DFT results

| Crystal | System | Theory | Remark | Result |
|---|---|---|---|---|
| CH4 on Si(100)-(2×1) with each dimer atom capped by a single F | molecular adsorbate, areal density 0.85 nm⁻² | r²SCAN+rVV10 | not checked against measurements | adsorption energy (negative if bound) -0.13 eV |
| N2 adsorbed on Mo(110), with half a layer of O in threefold hollows (2×1) | coverage 0.89 per nm², intact | rev-vdW-DF2 | not checked against measurements | adsorption energy (negative if bound) -0.32 eV |
| Si2H6 on clean W(110) | molecular adsorbate, areal density 0.88 nm⁻² | RPBE | the same calculation in r2SCAN+rVV10 missed its lab check; partly dissociated, with a bond stretched by over 18%; at best metastable, as a reacted form is lower in r2SCAN+rVV10 | adsorption energy (negative if bound) -3.84 eV |
| trisilylamine adsorbed on fluorinated monoclinic HfO2(-111), with 18.3 F per nm² | coverage 0.76 per nm², intact | HSE06-D3//r²SCAN+rVV10 | not checked against measurements; the surface is metastable, as it has a lower form; a bond of the surface opens | adsorption energy (negative if bound) -0.89 eV |
| atomic H adsorbed on β-Si3N4(10-10) with 4.5 NH2 and 4.5 NH per nm² | adsorbate loading of 0.76 per nm² | rev-vdW-DF2//r²SCAN+rVV10 | not checked against measurements; a self-trapped state could be lower | adsorption energy (negative if bound) -0.82 eV; E_ads (vs. ½ H2) 1.61 eV |
| SiH2(NMe2)2 adsorbed on fluorinated α-Al2O3(0001), with 15.3 bridging F per nm² | molecular adsorbate, areal density 0.73 nm⁻² | RPBE-D3//r²SCAN+rVV10 | not checked against measurements | adsorption energy (negative if bound) -0.41 eV |
| Ta(NMe2)5 adsorbed on α-cristobalite SiO2(101) with 4.9 Si-CH3 per nm² | molecular adsorbate, areal density 0.61 nm⁻² | RPBE-D3//r²SCAN+rVV10 | not checked against measurements | adsorption energy (negative if bound) -0.65 eV |
| atomic Br adsorbed on bare C54-TiSi2(001) | coverage 0.64 per nm² | r²SCAN+rVV10 | not checked against measurements; the clean slab may have lower forms; the thin slab distorts; the surface is metastable, as it has a lower form; a bond of the surface opens | adsorption energy (negative if bound) -3.92 eV; E_ads (vs. ½ Br2) -2.75 eV |
| SiH2Cl2 adsorbed on bare Cu(111) | coverage 1.14 per nm², intact | r²SCAN+rVV10 | this method missed its lab check | adsorption energy (negative if bound) -0.77 eV |
| 1,2,4-triazole adsorbed on 4H-SiC(0001), with one OH on each top Si atom | molecular adsorbate, areal density 1.02 nm⁻² | ωB97M-V//r²SCAN+rVV10 | not checked against measurements; an idealized termination | adsorption energy (negative if bound) -0.55 eV |
| SiH3(NiPr2) adsorbed on an isolated graphene sheet | molecular adsorbate, areal density 0.77 nm⁻² | RPBE-D3//r²SCAN+rVV10 | not checked against measurements | adsorption energy (negative if bound) -0.54 eV |
| SiH2I2 on Si-terminated NbSi2(10-12) | - | RPBE//rev-vdW-DF2 | the same calculation in rev-vdW-DF2 missed its lab check; an adsorbate has partly split; some starts fell apart, so it may be short-lived | adsorption energy E_ads (negative = bound) -0.36 eV; formation energy E_f with respect to gaseous HI, SiH4 and H2 -1.59 eV |